Computed values

| compound | space group | functional | free-carrier plasma frequency [eV] | square root of the mean-square Fermi velocity [×10⁵ m/s] | λ × ρ<sub>0</sub> [×10⁻¹⁶ Ω m²] | ω<sub>p</sub>,min [eV] | plasma frequency along the direction where it is highest [eV] | resistivity scaling figure of merit ρλ for the best axis [×10⁻¹⁶ Ω m²] |
|---|---|---|---|---|---|---|---|---|
| Bi<sub>8</sub>Zn<sub>3</sub>Ba<sub>4</sub> | P-4m2, #115 | r²SCAN+rVV10 | 3.65 | 5.90 | 27.9 | 0.49 | 4.46 | 19.0 |